Simulation summary

Task: estimate the PBEsol result for MgMnTe2 in Cm.
Answer: E_form -0.38 eV atom⁻¹

Task: estimate the PET-OMAD-S (machine-learned potential) result for AlGaInN3 in Cc.
Answer: E_form -0.70 eV atom⁻¹

Q: What does SCAN give for Si4Ta3Zr in Pmm2 (remark: doubtful: it includes the strain energy of another functional's geometry)?
A: The E_form is -0.27 eV atom⁻¹.

Q: What does PET-MAD-S 1.6 (machine-learned potential) give for Ge5Hf2Si3 in I-4m2?
A: The E_form is 0.31 eV atom⁻¹.

Q: What does MACE-MPA-0 (machine-learned potential) give for Ag2SnTe3 in Cc?
A: The E_form is -0.17 eV atom⁻¹.

Task: estimate the MACE-MPA-0 (machine-learned potential) result for P2Te3Y4 in P-6m2.
Answer: E_form -0.87 eV atom⁻¹

Q: What does PW91 give for CoHf6Ni3Si6 in Cm (remark: doubtful: it includes the strain energy of another functional's geometry)?
A: The E_form is -0.84 eV atom⁻¹.

Task: estimate the AM05 result for K2LiO6Os2 in R-3.
Answer: E_form -1.33 eV atom⁻¹

Q: What does PBE give for HfNbC2 in Imma?
A: The E_form is -0.81 eV atom⁻¹.

Q: What does rSCAN give for Al2Ba3HfO8 in Cm (remark: doubtful: it includes the strain energy of another functional's geometry)?
A: The E_form is -3.15 eV atom⁻¹.

Task: estimate the r2SCAN result for BInNP in R3m (remark: doubtful: it includes the strain energy of another functional's geometry).
Answer: E_form -0.28 eV atom⁻¹

Q: What does PBEsol give for PbSi7 in R3m?
A: The E_form is 0.18 eV atom⁻¹.

Q: What does LAK give for GeO4Ti in P21 (remark: doubtful: it includes the strain energy of another functional's geometry)?
A: The E_form is -2.49 eV atom⁻¹.

Q: What does LDA give for CrMoN5Ti3 in I4mm (remark: not the ground state; doubtful: it includes the strain energy of another functional's geometry)?
A: The E_form is -1.79 eV atom⁻¹.

Q: What does PET-OMat-S+D3(BJ) (machine-learned potential) give for Mg4SSeTe2 in P-42m?
A: The E_form is -1.06 eV atom⁻¹.

Task: estimate the WC result for OSSr2 in R-3m.
Answer: E_form -2.64 eV atom⁻¹